{"compound": "Ti2BiKO6", "space_group": "I4mm, No. 107", "experiment": "K0.5Bi0.5TiO3 (alloy, tetragonal, P4mm): density = 5.77 g/cm³ (ceramic, 298 K, X-ray density, powder XRD Rietveld)", "method": "r2SCAN", "calculated density [g/cm3]": 5.61, "energy of cohesion [eV atom⁻¹]": 5.61}
{"compound": "NiLi2Si", "space_group": "F-43m, No. 216", "method": "r2SCAN", "⟨σ_abs⟩/V over the 700–1350 nm band for a small sphere in H₂O [μm² per μm³]": 4.8, "⟨σ_abs⟩/V over the 400–700 nm band for a small sphere in H₂O [μm² per μm³]": 38.3}
{"compound": "Al2TlAsSe6", "space_group": "P1, No. 1", "method": "r2SCAN+rVV10", "εs": 16.2}
{"compound": "BaAl2Te4", "space_group": "P4/nbm", "method": "r2SCAN+rVV10", "wavenumber of the lowest optical phonon at the Γ point [cm^-1]": 30, "maximum zone-center phonon frequency with LO-TO splitting [cm^-1]": 367}